Computed values

AlGaTe₂ (space group P4/mmm, #123) / MS2 (remark: doubtful) / energy of mixing ΔE_mix (reference states: GaTe and AlTe, both in space group Fm3̄m) -9.721 meV per atom